First-principles data

Crystal	Space group	Case	Theory	Remark	Result
lone magnesium adatom on the α-cristobalite SiO₂(101) surface with 4.9 F atoms per square nanometre	-	adsorbed without reacting with the surface	r²SCAN+rVV10	this method missed its lab check	binding energy relative to the free atom (positive = bound) 0.13 eV
tin at a Σ5 (001) twist grain boundary in face-centered cubic iridium	-	substituted for Ir, areal solute concentration 1.35 atoms/nm²	r²SCAN + Landauer transport	this method missed its lab check on pure metals' clean boundaries; may not be converged	excess specific resistance relative to the clean boundary 0.136 fΩ m²; specific resistance (resistance × area) 0.740 fΩ m²; mean electron reflectivity 60.0 %; specific Landauer conductance (per unit area) 0.8109 ×10¹⁵ S/m²
3C-SiC	-	nearest-neighbor N_C–B_C pair, 3C phase, +1 charge state, spin-1/2 state, near-Cs symmetry	PBEsol on HSE06 geometries	-	total spin population on the B atoms 0.23 electrons; total spin population on the C atoms 0.58 electrons; total spin population on the N atoms 0.00 electrons; total spin population on the Si atoms 0.20 electrons
clean Co(0001)	-	ordered monolayer of the phosphonic acid C18H39O3P (R-PO(OH)2 → RPO3* + H2, R = octadecyl)	BEEF-vdW on rev-vdW-DF2 geometries	not checked against measurements; a small difference, which magnifies errors	differential reaction energy per molecule from 3.17 to 3.81 molecules/nm² (negative = favorable) -1.8 eV; differential reaction energy per molecule from 3.81 to 4.76 molecules/nm² (negative = favorable) -3.1 eV
ferroelectric Pca2_1 ZrO₂(001) film sandwiched between Mo(110) electrodes under short-circuit conditions	-	8 cation planes thick, bcc Mo strained to fit the film, abrupt single-domain model, polarization counted from cubic fluorite, with 1/2 O added and 1/2 H added for each outermost cation at its top interface	PBEsol on r²SCAN+rVV10 geometries	not checked against measurements	Δ[(φn,top + φn,bottom)/2] between polarization states (up − down) 0.06 eV; up-polarity energy with respect to down polarity -0.14 J m⁻²
Hf(CH₃O)₃(HCHO) + HBr abstraction channel of the gas-phase Br + Hf(CH₃O)₄ reaction	-	-	PBE0-D3(BJ)//ωB97X-D3(BJ)	the same calculation in ωB97M-V missed its lab check on transition metals' reaction enthalpies	enthalpy of reaction at 298 K 20.4 kJ/mol
baddeleyite (ZrO₂)	-	nearest-neighbor Vac_O–Ti_Zr pair, charge 0, spin 1, on the O site with 3 Zr at a mean 2.09 Å, about C1 symmetry, nucleus: Ti with 6 O at 2.04 to 2.28 Å, part of the defect and with the most spin	DFT-HSE06	-	∫(ρ↑ − ρ↓) dV over the atom's Voronoi cell 1.249 electrons; s-orbital spin population in the atom's PAW sphere 0.013 electrons; l = 1 component of the spin population in the atom's PAW sphere 0.017 electrons; d-projected spin magnetization within the atom's PAW sphere 1.055 electrons
amorphous In-Zn oxide (In:Zn = 2:1)	-	O atom (of a hydroxyl; neighbours In at 2.08 Å (which has 5 O), In at 2.10 Å (5 O); H at 0.997 Å; 1.0 Å from the defect) at interstitial H (charge +1; as a hydroxyl; nearest metals Zn at 2.5 Å, In at 2.6 Å, In at 2.7 Å, In at 3.1 Å and Zn at 3.1 Å)	HSE06 on r²SCAN geometries	such values missed their lab check; a learned potential made the glass; includes a lasting rearrangement of the glass; the sign means little, as η is near 1	¹⁷O quadrupolar coupling constant C_Q 5.72 MHz; electric field gradient asymmetry parameter 0.80
hydroxylated (0001) surface of wurtzite ZnO with 5.6 bridging OH groups per nm²	-	surface O atom (bonded to H and Zn, and to Al of the adsorbate; 0.7 Å above the adsorbate-free surface's top heavy atom) beside reacted AlEt3 (split into C4H10Al (on O) and C2H5 (on Zn)), at a coverage of 0.92/nm²	r²SCAN ΔSCF on r²SCAN+rVV10 geometries	its lab check passed, but had no case like this; the slab has an unscreened polarization field; the slab's own field lowers the top's lines by roughly 0.2 eV against the substrate's; other products may be lower	EB(O 1s) (adsorbate-free surface E_vac = 0, calibrated to one experimental line) 535.40 eV; O 1s CLS relative to the substrate component 2.13 eV; initial-state contribution to the O 1s core-level shift relative to the substrate peak 0.64 eV
fluorinated α-Al2O3(0001), with 15.3 F per nm²	-	ligand transfer F* + Al(C2H5)3 → C2H5* + AlF(C2H5)2, which hands C2H5 to a top Al atom (originally bonded to 3 O and 3 F), 1.37 nm² cell	r²SCAN+rVV10	-	QTAIM charge of the reacting F atom in the transition state -0.95 e; QTAIM charge of the reacting C atom in the transition state -0.89 e
amorphous InGaZnO_x (In/Ga/Zn molar ratio 2/3/1)	-	O atom (bonded to 2 In and 1 Ga; 3.05 Å from the defect) at interstitial H (charge -1; as H on metal; nearest metals In at 1.8 Å, In at 2.1 Å, Ga at 2.7 Å, Ga at 2.8 Å and In at 3.2 Å)	DFT-r2SCAN	such values missed their lab check; a learned potential made the glass; the structure isn't a minimum in HSE06; usually not the lowest form at this charge; includes a lasting rearrangement of the glass; the sign means little, as η is near 1	¹⁷O quadrupolar coupling constant C_Q 3.52 MHz; electric field gradient asymmetry parameter 0.98
monoclinic HfO₂	-	nearest-neighbor Sn_Hf–Nb_Hf pair, charge 0, spin 1/2, about C1 symmetry, nucleus: Nb with 7 O at 1.98 to 2.27 Å, part of the defect and with the most spin	DFT-HSE06	-	∫(ρ↑ − ρ↓) dV over the atom's Voronoi cell 0.761 electrons; s-orbital spin population in the atom's PAW sphere 0.006 electrons; l = 1 component of the spin population in the atom's PAW sphere 0.007 electrons; d-projected spin magnetization within the atom's PAW sphere 0.743 electrons
F_ad on IrSi(011) (Si termination)	-	b < a < c setting, F coverage 1.3 nm⁻², lowest-energy site	rev-vdW-DF2	this method missed its lab check on pure metals	F adsorption energy, reference gaseous HF minus one-half H₂, negative = exothermic -1.63 eV
AlH(CH3)2 adsorbed on Al-terminated γ-TiAl(110) precovered with 10.2 CH3 per nm²	-	periodic surface cell of 1.37 square nanometres	rev-vdW-DF2	this method missed its lab check on clean surfaces; the surface itself rearranges; an adsorbed state may be short-lived; it may split as it lands; the layer has a lower arrangement that the search missed; may include a further rebuilding of the surface; it binds differently on the clean surface	ΔE_ads relative to the clean surface (positive = weaker adsorption) 1.08 eV
Mo	Im-3m, no. 229	ordered Li-for-Mo substitution (1 per 16 Mo sites), Mo₁₅Li cell in Pm-3m, no net charge	DFT-r2SCAN	-	average cell edge a reduced to the host unit cell 3.139 Å
N_ad on the (100) face of Rh	-	N coverage 5.2 atoms/nm² (3 per cell), most weakly bound adatom at its most stable site, the rest staying adsorbed	rev-vdW-DF2	-	max. host atom displacement (combined effect of all N in the cell) 0.15 Å; elastic energy stored in the cell's host lattice by all its nitrogen atoms 0.61 eV
antipolar Hf₀.₅Zr₀.₅O₂, orthorhombic, SG 61 (Pbca)	-	coherent with the (101) plane of the polar phase at -3% biaxial strain, in its own most stable orientation, one SQS supercell (Hf₁₆Zr₁₆O₆₄)	DFT-r2SCAN	not checked against measurements	shortest axis of the pseudocubic unit cell 4.899 Å; length of the middle pseudocubic axis 5.065 Å; pseudocubic long-axis length 5.245 Å
single Na atom adsorbed on the pristine β-Mo₂N(001) surface	-	-	rev-vdW-DF2	-	shortest distance to an Mo atom at the most stable adsorption site 3.32 Å; elevation above the unadsorbed surface's outermost atom at the energetically lowest site 2.27 Å; Bader charge in the ground-state adsorption site 0.66 e; Hirshfeld spin moment (absolute value) of the adsorbed atom at its global-minimum adsorption site 0.00 μ_B
P on Si's site with added H near the interface of SiO2 on Si0.75Ge0.25(001) strained to Si	-	at a depth of 3.5 Å in the Si₀.₇₅Ge₀.₂₅ from interface 1	DFT-r2SCAN	one site in one model; the passivant doesn't stay bonded at the defect; not checked against measurements	binding energy relative to an isolated H atom (positive if bound) with the Fermi level at the valence band maximum of Si₀.₇₅Ge₀.₂₅ 1.21 eV; E_bind(H) (isolated-atom reference, exothermic positive, EF at midgap of Si₀.₇₅Ge₀.₂₅) 1.49 eV; binding energy with respect to free atomic hydrogen for a Fermi level at the Si₀.₇₅Ge₀.₂₅ conduction-band edge (positive means favourable) 1.78 eV
c-Si	-	nearest-neighbor Fᵢ–C_Si pair, spin-polarized, total moment 1 μB at charge state 0 and 0 μB at charge state -1, not the lowest-energy structure but a metastable one at charge state -1	DD-r²SCAN	one charge is never the lowest (negative U); one charge would lose its carrier to a band; such values missed their lab check	vertical absorption energy for exciting an electron from the defect at charge -1 to the conduction band 0.18 eV; vertical transition energy for radiative hole capture, initial charge state -1 0.96 eV
prereaction complex for the ligand exchange TaH₃Cl₂(g) + BH₃(g) → TaH₄Cl(g) + BH₂Cl(g)	-	singlet state	PBE0-D3(BJ)//ωB97X-D3(BJ)	not checked against measurements	enthalpy change from the free reactants at 298 K -215.0 kJ/mol
clean Ru(10-10)	-	ordered monolayer of the thiol C12H26S (R-SH → RS* + ½ H2, R = dodecyl), molecules packed at 4.36 per nm², 1 to a cell	optB88-vdW on rev-vdW-DF2 geometries	not checked against measurements; noisy by about 0.05 eV	substrate work function before coating 5.05 eV
reaction TiCpCl3* → TiCpCl2* + Cl* on Si/Ti-terminated Ti5Si3(0001)	-	-	harmonic transition-state theory on r²SCAN+rVV10//rev-vdW-DF2	the same calculation in rev-vdW-DF2 missed its lab check on barriers; run without spin, with rev-vdW-DF2's change with spin added; the program warned about an electronic state; an adsorbate's ring lies on the surface, and has nearly left its metal; the path may rise further; it probably has a faster way to split; only an estimate, as no saddle converged	log10 of the reverse rate coefficient in s⁻¹ per surface site at 300 °C, for unit coverages of the reacting species -11.0
intermediate in the gas-phase formation of WH₂(O)Cl₂ and BH₂Cl from WH(O)Cl₃ and BH₃ via ligand exchange	-	2S+1 = 1, both reactant-side and product-side bonds present	ωB97X-D3(BJ)	-	entropy with respect to the infinitely separated reactants (298 K, 1 bar) -151.6 J/(mol K); r(W–B) for the extra bond linking the two reactants 2.68 Å; W-B MBO (additional reactant–reactant bond) 0.23; net Hirshfeld charge on the first reactant moiety 0.14 e
amorphous oxide of In and Zn in the atomic ratio 5:1	-	O atom (neighbours In at 2.06 Å (which has 6 O), In at 2.07 Å (5 O), In at 2.13 Å (5 O)), quenched sample no. 6, free of defects, convolved with a 1 eV broadening function, energies calibrated on the observed peak of ZnO	LAK with a full core hole on r²SCAN geometries	not checked against measurements; a learned potential made the glass	O K-edge XANES peak height (absolute cross section, peak 1 of 3) 0.87 Mb; O K-edge absorption cross section at the 2nd of 3 peaks 0.73 Mb; photoabsorption cross-section σ at the 3rd of 3 O K-edge peaks 0.65 Mb
the reactant complex of the gas-phase abstraction SnCl2 + SiCl3 → SnCl + SiCl4	-	doublet	ωB97M-V//ωB97X-D3(BJ)	not checked against measurements	enthalpy change from the free reactants at 298 K -77.6 kJ/mol
the reaction Hf(NH3)CpCl3* → Hf(NH3)CpCl2* + Cl* on Hf/N-terminated HfN(100)	-	-	RPBE//rev-vdW-DF2	this method puts whole depositions too far uphill; an adsorbate's ring lies on the surface, and has nearly left its metal	reaction energy with each species adsorbed separately 0.28 eV
zinc-blende InP	F-43m	Au on In's site, charge -2, atom: In with 4 P at 2.52 to 2.58 Å, 4.1 Å from the defect	r²SCAN ΔSCF	such values missed their lab check, which had only other elements; one k-point can split like atoms by about 0.3 eV	ΔEB(In 3d) relative to the perfect crystal -0.61 eV; initial-state In 3d binding-energy shift with respect to the pristine crystal -0.58 eV; ΔEB(In 3d) due to final-state effects (vs. the pristine host) -0.03 eV
clean Ni(111)	-	ordered monolayer of the thiol C11H24OS (R-SH → RS* + ½ H2, R = 11-hydroxyundecyl), molecules packed at 4.81 per nm², 1 to a cell	rev-vdW-DF2	this kind of calculation missed its lab check; such tilts were far too large	tail tilt angle θ from the surface normal 36 deg
layered hexagonal (held flat) AlN with Ca on 2.08% of the cation sites and O on 2.08% of the anion sites	-	stress-free, one quasi-random Al47CaN47O cell	HSE06 on r²SCAN+rVV10 geometries	not checked against measurements	energy relative to the wurtzite-type (B4) structure 212.6 meV per formula unit
hexafluoroacetylacetone (enol) adsorbed on bare β-Si3N4(0001)	-	molecular adsorption, coverage 0.67 nm⁻²	RPBE-D3//r²SCAN+rVV10	not checked against measurements; the surface is metastable, as it has a lower form; at best metastable, as a reacted form is lower in r2SCAN+rVV10	E_ads (negative for stable adsorption) -4.59 eV
an N vacancy near the interface of Si3N4 on the polar faces of Al0.25Ga0.75N	-	1.4 Å into the Al0.25Ga0.75N from interface 1, the metal face, (0001), of Al0.25Ga0.75N against Si3N4, at a site bonded to 4 Ga	DFT-HSE06	one site in one model; this method missed its lab check	vertical CTL from q = 0 to q = -1 with respect to the Al₀.₂₅Ga₀.₇₅N VBM 4.21 eV; E_rel (q: 0 → -1, after the vertical transition) 0.73 eV; vertical CTL from q = -1 to q = 0 with respect to the Al₀.₂₅Ga₀.₇₅N VBM 2.65 eV; E_rel (q: -1 → 0, after the vertical transition) 0.82 eV; ΔQ (0/-1) 3.4 amu^½ Å